Calculated properties

Calculations on Ta3Te4 (No. 12) with r2SCAN yield an elastic constant (C46) of 8.6 GPa.